Simulation summary

formula, symmetry, system, method, remark, result
bixbyite In2O3, -, "O-site N adjacent to In-site Zn, charge -1, spin 1/2, on the In site with 6 O at a mean 2.19 Å, about C1 symmetry, nucleus: O with 1 Zn at 2.07 Å and 3 In at 2.18 to 2.24 Å, 2.92 Å from the atom with the most spin", r²SCAN on HSE06 geometries, -, oxygen-17 quadrupole coupling constant (QCC) 1.74 MHz; atomic spin population (Voronoi partitioning) 0.029 electrons
monoclinic HfO2, P21/c, "Sc on Hf's site next to a vacancy of O, charge +2, spin 1/2, on the O site with 3 Hf at a mean 2.08 Å, about C1 symmetry, nucleus: Hf with 6 O at 2.02 to 2.22 Å, 3.61 Å from the atom with the most spin", HSE, the isotropic part lacks core polarization, ¹⁷⁷Hf HFC principal value Aii (lowest in magnitude) -2.50 MHz; hafnium-177 hyperfine interaction tensor eigenvalue with the middle absolute value -3.13 MHz; ¹⁷⁷Hf HFC principal value Aii (greatest in magnitude) -3.19 MHz
gaseous W(CO)5(N2), -, name: pentacarbonyl(dinitrogen)tungsten, G0W0@ωB97X-D3(BJ)//ωB97X-D3(BJ), not checked against measurements, "binding energy of the occupied level numbered 1 from the HOMO, degenerate sets counted once 8.0 eV; binding energy of the occupied level numbered 2 from the HOMO, degenerate sets counted once 8.2 eV; binding energy of the occupied level numbered 3 from the HOMO, degenerate sets counted once 14.0 eV; binding energy of the occupied level numbered 4 from the HOMO, degenerate sets counted once 14.5 eV; binding energy of the occupied level numbered 5 from the HOMO, degenerate sets counted once 15.2 eV; binding energy of the occupied level numbered 6 from the HOMO, degenerate sets counted once 15.6 eV"
H-terminated Si(100)-(2×1) (one H per dimer atom), -, "etch step (*Si)2(*SiH)SiH + F2(g) → (*Si)2SiHF + *SiHF (F2 breaking the Si-Si dimer bond; doped with As; As in place of a subsurface Si, two bonds from the site), supercell cross-section 1.18 nm²", r²SCAN+rVV10, "a state is metallic, and so sensitive to the k-mesh; for very heavy doping, and the dopant's effect is uncertain by about 0.1 eV", "change in supercell dipole along the outward surface normal, from the pre-reaction surface to the post-reaction surface free of gaseous products -0.22 e Å"
Nb4N3, I4/mmm, interstitial Pt, PBEsol on r²SCAN geometries, not checked against measurements, Pt defect formation energy (reference: elemental bulk Pt) 3.94 eV
cleavage of AlH2(CH3)* into AlH(CH3)* + H* on a D0₂₃ ZrAl3(110) slab terminated by Al, -, -, harmonic transition-state theory on RPBE//rev-vdW-DF2, -, "log10 of the rate constant of the forward reaction in s⁻¹ at 200 °C 10.5; log10 of the rate constant of the forward reaction in s⁻¹ at 300 °C 11.1; log10 of the rate constant of the forward reaction in s⁻¹ at 400 °C 11.5; lg(k_rev/s⁻¹) at 300 °C, site-normalised, unit coverages 11.7; base-10 logarithm of the reactive sticking coefficient at 300 °C 0.0"
aqueous-phase Si–N bond scission in the SiCN cluster model Si(CH3)(NH2)2-NHSiH3 by HF in the presence of H3PO4, -, "with 3 extra waters treated explicitly, 1 mol L⁻¹ preassembled etchant, via an associative path other than the lowest path identified", ωB97M-V/SMD//B3LYP-D4, this method missed its lab check; ωB97M-V's Si-N barriers are far below those from measured etch rates, "overall free-energy barrier ΔG‡ (25 °C, largest climb from the reactants or any earlier minimum) 49.6 kJ/mol"
Eu-doped polar orthorhombic ZrO2 (Pca2₁) with Eu on 12.5% of cation sites and charge-compensating vacancies on 3.12% of O sites, -, "zero stress, single Zr28Eu4O62 SQS, single domain, axis 1 ∥ long axis, axis 3 ∥ P (fluorite reference)", r²SCAN, not checked against measurements; a more distorted form of the stress-free polar phase is lower, stiffness matrix element C44 68 GPa; stiffness matrix element C55 62 GPa; stiffness matrix element C66 93 GPa
antipolar orthorhombic (Pbca) ZrO2 with Al on 12.5% of the cation sites and compensating vacancies on 3.12% of the O sites, -, "clamped to the polar phase's (001) plane at +2% biaxial strain, in its own lowest orientation, one quasi-random Zr28Al4O62 cell", r²SCAN+rVV10, -, volume per cation site 33.78 Å3; half the trace of the in-plane stress tensor (tensile positive) 7.8 GPa
reaction 2 Ni(dmap)2(g) + 13 AlH(CH3)2(g) → Ni2Al3(s) + 4 Al(dmap)(CH3)2(g) + 6 Al(CH3)3(g) + 13/2 H2(g), -, dmap: 1-dimethylamino-2-propoxide, RPBE//rev-vdW-DF2, "this method missed its lab check, putting depositions too far uphill", "electronic contribution to the reaction energy -15.90 eV; ΔG_rxn (200 °C, each gas at 1 bar) -14.84 eV; ΔG_rxn (300 °C, each gas at 1 bar) -14.70 eV; ΔG_rxn (400 °C, each gas at 1 bar) -14.56 eV"
monoclinic ZrO2, P21/c, "Ir on Zr's site, charge -2, spin 1/2, about C1 symmetry, nucleus: Zr with 7 O at 2.03 to 2.29 Å, 3.81 Å from the atom with the most spin", HSE, not checked against measurements; this charge is never the stable one, e²qQ/h (⁹¹Zr) -26.6 MHz; asymmetry parameter η 0.57
elementary step Ir(CH2CHCH2)(CO)3* + O* → Ir(CO)3* + CH2CH(CH2)O* on Ir(100), -, -, r²SCAN+rVV10//rev-vdW-DF2, this method puts whole depositions too far uphill, ΔE of reaction with adsorbates at infinite separation -0.31 eV
"aqueous cleavage of the Ge-Si bond of GeH2-Si on an edge of a ten-atom cage cut from silicon and capped with H, as on a (100) face, with Si elsewhere (a cluster model of SiGe) by water", -, "3 additional explicit water molecules, pure water, direct pathway without an adduct", ωB97M-V/C-PCM//B3LYP-D4, this method missed its lab check, "G_rel of the reactant complex (RC) at 25 °C, with the infinitely separated reactants set to zero 27.6 kJ/mol; ΔG of the intermediate vs. separated reactants (bond broken, new group bound to the center, 25 °C) 174.3 kJ/mol; G(product complex) − G(separated reactants) at 25 °C 55.9 kJ/mol"
zinc-blende InSb, F-43m, "Ag in an interstitial position, under the most favourable growth conditions for the dopant, Δμ_Ag = 0 eV relative to the elemental phase", r²SCAN+rVV10 with HSE06 band edges + a hydrogenic model with r²SCAN's band mass, an unsure finite-size correction; a lower state may be missing; not checked against measurements, energy of formation for net charge 0 with the electron chemical potential at the VBM 0.94 eV
clean copper (100) surface, -, "ordered monolayer of the carboxylic acid C12H22O2 (R-COOH → RCOO* + ½ H2, R = undec-10-enyl)", r²SCAN+rVV10 on rev-vdW-DF2 geometries, this kind of calculation missed its lab check, "grafting density giving the lowest per-molecule energy (of 3.94, 4.51 and 5.26) 5.26 molecules/nm²"
added Ti atom in a-AlN, -, "+1 charge state, average over supercells", r²SCAN+rVV10 on r²SCAN geometries, not checked against measurements; a learned potential made the glass; charge or spin leaves the guest in some cells; a lower path may be missing, energy barrier to migrate 10 Å from the most stable site 3.63 eV
amorphous indium-zinc oxide (1:3 In:Zn), -, O atom (of those within 4 Å) whose 1s level changes most at an O vacancy (charge 0), HSE06 on r²SCAN geometries, such values missed their lab check; a learned potential made the glass; most sites may ionize in a larger cell; some sites aren't minima in HSE06; some sites include a lasting rearrangement of the glass, ¹⁷O C_Q magnitude (mean of 27 sites) 2.70 MHz; minimum absolute nuclear quadrupole coupling constant C_Q of oxygen-17 among 27 sites 1.00 MHz; max abs(C_Q) of ¹⁷O over 27 sites 4.41 MHz; 1σ scatter of absolute ¹⁷O C_Q values over 27 sites 0.82 MHz; ¹⁷O C_Q magnitude (mean of the 3 sites with 2 In and 2 Zn neighbors) 3.37 MHz; ¹⁷O C_Q magnitude (mean of the 4 sites with 3 In and 1 Zn neighbors) 2.94 MHz
HfO2/SiO2 on (001) Si0.75Ge0.25 coherently strained to silicon, -, added Al atom (bonded to 1 O at 1.69 Å and 2 Ge at 2.36 to 2.38 Å; 0.7 Å into the Si0.75Ge0.25 from the Si0.75Ge0.25/SiO2 interface at the channel's lower face) at a Si dangling bond (backed by two Ge and one O) with Al in place of the Si (charge 0; 0.7 Å into the Si0.75Ge0.25 from the Si0.75Ge0.25/SiO2 interface at the channel's lower face) in a stack, PBEsol ΔSCF on HSE06 geometries, atoms' shifts narrowly missed their lab check; one small model of the interface; the alloy is an ordered stand-in, Al 2p BE referenced to the Si0.75Ge0.25 VBM (calibrated to a single experimental peak) 73.75 eV
amorphous InGaZnO4, -, "Ga atom (bonded to 4 O; 3.28 Å from the defect) at an O vacancy with one H 2.2 Å away (charge -1; as H on metal; the missing O was bonded to 1 Ga and 2 Zn; the metals nearest to the vacant site are Zn at 1.6 Å, Ga at 1.7 Å, Zn at 1.7 Å, Zn at 2.7 Å and Zn at 3.3 Å)", HSE06 on r²SCAN geometries, "such values missed their lab check; a learned potential made the glass; it may ionize in a larger cell; metals trap two of the electrons, and in HSE06 such forms are almost never as stable as charge +1", NQCC C_Q for Ga-71 -23.3 MHz
a bilayer of WSiGeN4 (N-Si-N-W-N-Ge-N from the bottom) on MoSi2N4 in AbBcBbA BaAcAaB stacking, -, "sites lettered from the bottom, anions in capitals, strained to a common lattice", rev-vdW-DF2 with spin-orbit coupling, not checked against measurements, "valence band edge vs. the vacuum level above the top surface (at 0.03 of the way along Γ→K) -5.847 eV; layer-resolved VBM weight (layer 1, numbered bottom to top) 6 %; layer-resolved VBM weight (layer 2, numbered bottom to top) 94 %; K-valley conduction band edge Ec relative to the vacuum level on the upper side -4.499 eV; fraction of the CBM state localized on layer 1 from the bottom 100 %; fraction of the CBM state localized on layer 2 from the bottom 0.00 %"
CHNH2(a) → NH2(a) + CH(a) at the Mo5Si3(110) surface, -, -, non-spin-polarized r²SCAN+rVV10//rev-vdW-DF2 in VASP, the same calculation in rev-vdW-DF2 missed its lab check; these minima needn't be the lowest, "forward Eb with the local minimum just ahead of the TS on the path as initial state 0.786 eV; reverse reaction barrier, Eb,rev, from the minimum reached by downhill relaxation from the TS to the product side 1.155 eV"
interstitial H at the (11-22) twin boundary in WC-type TaN, -, one solute atom per 0.84 nm², r²SCAN, not checked against measurements, energy of the solute at its most stable segregation site minus that at an interstitial site in bulk TaN -1.52 eV
bare Ru(0001), -, "band of the symmetric C-H stretch of CH2 bonded to N and Ru (mixed with the symmetric C-H stretch of CH3 bonded to N; one mode per cell) at the reacting site after the step NMe2* → MeN=CH2* + H* (earlier: NMe2 is adsorbed alone), 1.0 nm² cell", rev-vdW-DF2, such values missed their lab check in r2SCAN+rVV10; the product may have lower forms, harmonic normal-mode frequency 2860 cm^-1
cubic BAs, -, B-site Cd, r²SCAN, -, Bader charge of the Cd atom in charge state 0 0.32 e; Bader charge of the Cd atom in charge state -1 0.29 e
gaseous AlBrI2, -, name: bromodiiodoaluminium, binary-encounter-Bethe (BEB) theory on G0W0 levels//ωB97X-D3(BJ), not checked against measurements, ⟨σ_ion v⟩ for Maxwellian electrons at kT_e = 2 eV 7.3e-16 m³/s; ⟨σ_ion v⟩ for Maxwellian electrons at kT_e = 3 eV 5.8e-15 m³/s; ⟨σ_ion v⟩ for Maxwellian electrons at kT_e = 5 eV 3.5e-14 m³/s; ⟨σ_ion v⟩ for Maxwellian electrons at kT_e = 10 eV 1.6e-13 m³/s
"Ge:V (Fd-3m, 3.12 at.% substitutional, N_V = 1.4×10²¹ cm⁻³)", -, "neutral dopants on a regular lattice, r2SCAN cell of the dopant-free crystal, SOC off, L valley used for the CBM", TASK on r²SCAN geometries, not checked against measurements, Fermi energy measured down from the top of the valence band in the dopant-free host with as many holes and a uniform neutralizing background 0.540 eV
amorphous InGaZnO_x (In/Ga/Zn molar ratio 2/3/1), -, "In atom (neighbours O at 2.09, 2.09, 2.10, 2.12 and 2.27 Å; nearest metal Zn at 3.25 Å; 4.39 Å from the defect) at an O vacancy holding one H (charge 0; as H on metal; the missing O was bonded to 1 In, 2 Ga and 1 Zn; nearest metals Ga at 1.9 Å, Zn at 2.1 Å, Ga at 2.5 Å, In at 2.7 Å and Ga at 3.3 Å)", HSE06 on r²SCAN geometries, a learned potential made the glass; it may ionize in a larger cell; this form is never the stable one in HSE06, s-projected atomic spin population (PAW sphere) 0.012 electrons; l = 1 projected spin population in the atom's PAW augmentation sphere 0.004 electrons; d-orbital spin population in the atom's PAW sphere 0.000 electrons
Al3 Ir1, P63/mmc, "freestanding [2-1-10]-oriented nanowire, 0.85 nm in diameter,, 16 atoms per unit cell, composition Al12Ir4", PBEsol on rescaled r²SCAN geometries, this method missed its lab check on elements' work functions; partly reconstructed from the ideal cut, work function Φ 4.07 eV
α-Al2O3, -, "Al-site Bi, N↑ − N↓ equivalent to 1 μB at q = -1 and 0 μB at q = -2", HISS + one-dimensional multiphonon theory with HSE06 coupling, "such values missed their lab check badly, and real capture can be far faster", "direct non-radiative multiphonon capture cross-section for electrons at room temperature, defect initially in charge state -1 1.4e-17 cm²"
O4 Si1 Zr1, I41/amd, "In in an interstitial position, in the energetically most favorable arrangement on its migration route", HSE, not checked against measurements, "minimum principal component of the elastic dipole tensor, charge state +1, Fermi level at the valence band maximum (positive for expansion) 14.4 eV; elastic dipole tensor, middle principal component, q = +1, EF at VBM, positive if the defect expands the lattice 22.3 eV; elastic dipole tensor, max. principal value (q = +1, EF at VBM, > 0 for expansion) 38.2 eV"
reaction Ru(C6H6)(chd)* → Ru(chd)* + C6H6* on Al-terminated RuAl(100) precovered with 16.1 H per nm², -, "1.61 nm² cell, chd: 1,3-cyclohexadiene", optB88-vdW//rev-vdW-DF2, the same calculation in rev-vdW-DF2 missed its lab check on clean surfaces' barriers; DFT didn't follow the whole path; it binds differently on the clean surface; the clean surface's value is doubtful, "TS energy shift, covered minus clean surface, gas-referenced -1.24 eV"
ordered Hf0.5Zr0.5O2, Pc, "Zr-site Al adjacent to O-site F, polar orthorhombic phase, Hf and Zr in alternate (001) planes, charge -2, on the O site with 2 Zr at 2.04 to 2.16 Å and 1 Hf at 2.13 Å, atom: Zr with 6 O at 2.07 to 2.51 Å and 1 F at 2.47 Å, 2.5 Å from the defect", HSE06 ΔSCF on r²SCAN geometries, "such values missed their lab check, which had only other elements", ΔEB(Zr 3d) relative to the perfect crystal -2.66 eV